| Formula | Symmetry | Functional | Average net Bader charge per Cs atom [e] | Average net Bader charge per W atom [e] | Average net Bader charge per F atom [e] |
|---|---|---|---|---|---|
| Cs4WF10 | I4, tetragonal | DFT (r2SCAN) | 0.92 | 3.50 | -0.72 |